Calculated properties

Q: What does DD-PBE0 on HSE06 geometries give for Li on C's site in C in Fd-3m (charge -1, spin 1, about Cs symmetry, nucleus: C with 4 C at 1.53 to 1.55 Å, 4.48 Å from the atom with the most spin, mean of 2 alike)?
A: The ¹³C isotropic hyperfine parameter a_iso is 8.31 MHz, the anisotropic ¹³C HFC A_aniso (A∥ = A_iso + 2A_aniso) is 1.46 MHz and the site spin magnetisation (Voronoi-cell integration) is 0.021 electrons.

Task: estimate the HSE06 hybrid DFT result for Be(C) in 4H-carborundum (4H polytype, charge +3, spin 1/2, on the quasi-cubic site of C, about C1 symmetry, nucleus: C with 4 Si at 1.85 to 1.89 Å, 1.85 Å from the atom with the most spin).
Answer: ¹³C isotropic hyperfine parameter a_iso 19.3 MHz, anisotropic ¹³C HFC A_aniso (A∥ = A_iso + 2A_aniso) 4.12 MHz, site spin magnetisation (Voronoi-cell integration) 0.042 electrons, local s-channel spin population (PAW-sphere projection) 0.003 electrons and p contribution to the site's PAW-sphere spin magnetisation 0.019 electrons